Simulation summary

Formula	Case	Theory	Remark	ΔH_rxn(298 K) [eV]
reaction TiCpCl3(g) + 7/6 Si3H8(g) → TiSi2(s) + 3/2 SiCl2(g) + 5/2 C2H2(g) + 14/3 H2(g)	-	ωB97M-V with measured sublimation enthalpies and rev-vdW-DF2's formation energy of the solid	this method missed its lab check	6.12
reaction WH2Cp2(g) + 20 O3(g) → W(s) + 10 CO2(g) + 6 H2(g) + 20 O2(g)	-	ωB97M(2) with measured sublimation enthalpies	the same calculation in ωB97M-V missed its lab check	-79.35
reaction 31 Ni(EtCp)2(g) + 12 SiHCl3(g) + 167 H2(g) → Ni31Si12(s) + 217 C2H4(g) + 36 HCl(g)	-	ωB97M-V with measured sublimation enthalpies and rev-vdW-DF2's formation energy of the solid	this method missed its lab check	50.28
reaction of gaseous WF6 with 5 SiH3N(CH3)2(g) to give solid WSi2, 5 HN(CH3)2(g), 3 SiF2(g) and 5 H2(g)	-	CCSD(T) with measured sublimation enthalpies and rev-vdW-DF2's formation energy of the solid	-	-1.27
reaction 3 Zn(C2H5)2(g) + MoOCl3(g) → Mo(s) + 3 Zn(C2H5)Cl(g) + 5/2 C2H4(g) + CO(g) + 5/2 H2(g)	-	ωB97M(2) with measured sublimation enthalpies	the same calculation in ωB97M-V missed its lab check	0.12
the reaction 5 MoH2Cp2(g) + 3 SiCl4(g) + 28/3 H2(g) → Mo5Si3(s) + 50/3 CH3CCH(g) + 12 HCl(g)	-	ωB97M-V with measured sublimation enthalpies and rev-vdW-DF2's formation energy of the solid	this method missed its lab check	22.92
reaction 1/2 [Cu(Me-amd)]2(g) + 1/2 CH3CH2OH(g) → Cu(s) + HMe-amd(g) + 1/2 CH3CHO(g)	HMe-amd: N,N'-dimethylacetamidine, Me-amd: N,N'-dimethylacetamidinate	CCSD(T) with measured sublimation enthalpies	-	0.19
the reaction Ru(hfac)2(CO)2(g) + 7/2 O2(g) → Ru(s) + 5 CF2O(g) + CO2(g) + 6 CO(g) + 2 HF(g)	hfac: hexafluoroacetylacetonate	ωB97M-V with measured sublimation enthalpies	this method missed its lab check	-11.09
reaction RuCp2(g) + 6 AlH3(N(CH3)3)(g) → RuAl6(s) + 6 N(CH3)3(g) + 5 C2H4(g) + 4 H2(g)	-	CCSD(T) with measured sublimation enthalpies and rev-vdW-DF2's formation energy of the solid	-	-1.18
the reaction Ti(N(CH3)2)4(g) + 1/3 Si3H8(g) → TiSi(s) + 4 CH3NCH2(g) + 10/3 H2(g)	-	ωB97M(2) with measured sublimation enthalpies and rev-vdW-DF2's formation energy of the solid	the same calculation in ωB97M-V missed its lab check	3.93
reaction Ni(Me-amd)2(g) + 2 Al(CH3)3(g) → Ni(s) + 2 Al(Me-amd)(CH3)2(g) + C2H6(g)	Me-amd: N,N'-dimethylacetamidinate	CCSD(T) with measured sublimation enthalpies	-	-4.22
reaction 2 Ni(EtCp)2(g) + SiH3Cl(g) → Ni2Si(s) + 4 cyclo[C(CHCH3)CHCHCHCH](g) + 3 H2(g) + HCl(g)	-	ωB97M(2) with measured sublimation enthalpies and rev-vdW-DF2's formation energy of the solid	the same calculation in ωB97M-V missed its lab check	3.90
the reaction TiCpCl3(g) + 17 AlH(CH3)2(g) → TiAl(s) + 13 Al(CH3)3(g) + 3 AlCl(g) + 7/2 H2(g)	-	CCSD(T) with measured sublimation enthalpies and rev-vdW-DF2's formation energy of the solid	-	-4.76
reaction Ir(C2H4)2(acac)(g) + 7 O3(g) → Ir(s) + 9 CO(g) + 15/2 H2(g) + 7 O2(g)	acac: acetylacetonate	ωB97M-V with measured sublimation enthalpies	this method missed its lab check	-20.52
reaction Rh(CH2CHCH2)3(g) + 9/4 chd(g) → Rh(s) + 15/4 C6H6(g) + 21/4 H2(g)	chd: 1,3-cyclohexadiene	ωB97M(2) with measured sublimation enthalpies	the same calculation in ωB97M-V missed its lab check	-1.56
reaction 2 Co(acac)3(g) + 11 SiCl4(g) → Co2Si(s) + 10 SiCl2(g) + 9 C2H2(g) + 12 CO(g) + 24 HCl(g)	acac: acetylacetonate	ωB97M(2) with measured sublimation enthalpies and rev-vdW-DF2's formation energy of the solid	the same calculation in ωB97M-V missed its lab check	66.40